Simulation summary

## bare monoclinic-phase ZrO2 (-111) substrate, surface Zr atom (bonded to 6 O and H; 1.1 Å below the adsorbate-free surface's top heavy atom) beside intact adsorbed SiH3(NiPr2), coverage 0.75 per nm²
HSE06 ΔSCF on r2SCAN+rVV10 geometries results
remark: its lab check passed, but had no case like this; its calibration, in a metal, may not carry over; less sure for a transition metal in a compound
Zr 3d5/2 binding energy (referenced to the vacuum level of the adsorbate-free surface, calibrated to one measured line): 186.79 eV